crystal & symmetry & theory & refractive index for 589 nm light polarised at an angle of 34° to the b-axis & n(589 nm) at 39° from the a axis & n(589 nm) at 21° from c \\
\hline
SrHf7O15 & P-1 & r2SCAN shifted to the HSE06 gap & 2.06 & 2.07 & 2.09 \\